{"compound": "the reaction CH2CCHCCH* → CHCCHCCH* + H* on Mo(321)", "method": "RPBE//rev-vdW-DF2", "ETS − EIS, with the adsorbed reactant as initial state [eV]": 0.57, "energy of the activated complex relative to the reactant in the gas phase [eV]": -3.91}
{"compound": "CH₃CH* fragmentation step giving CH₃* + CH* on a TiN(100) slab with an N/Ti mixed termination", "method": "rev-vdW-DF2", "remark": "this method missed its lab check", "ETS − EIS, with the adsorbed reactant as initial state [eV]": 1.34}
{"compound": "the reaction Al(N(CH3)2)(iPr-amd)* → Al(N(CH3)2)* + iPr-amd* on Al-terminated θ-CuAl2(001)", "system": "iPr-amd: N,N'-diisopropylacetamidinate", "method": "r²SCAN+rVV10//rev-vdW-DF2", "remark": "the same calculation in rev-vdW-DF2 missed its lab check; the surface itself rearranges; only an estimate, as no saddle converged", "ETS − EIS, with the adsorbed reactant as initial state [eV]": 1.41}
{"compound": "CH₃CH₂CH₂C_ads → CH₃CH₂CHC_ads + H_ads on silicon-terminated NbSi₂(10-12)", "method": "RPBE//rev-vdW-DF2", "ETS − EIS, with the adsorbed reactant as initial state [eV]": 1.10}